Computed values

triclinic MnC18N5H16O4 (space group P-1) by HSE => calculated band gap 2.77 eV
orthorhombic ordered Rb0.5Na0.5TaO3 (space group Amm2), on the lattice of KNaTa2O6 by HSE06@PBE => calculated band gap 3.96 eV
monoclinic Cd2GeSe4 (space group C2) by GGA-PBEsol (remark: doubtful: it relaxed to a cell whose proportions differ from the given one's by over 8%) => calculated band gap 0.87 eV
orthorhombic FeNi3Ag (space group Cmcm) by HSE => calculated band gap 0.00 eV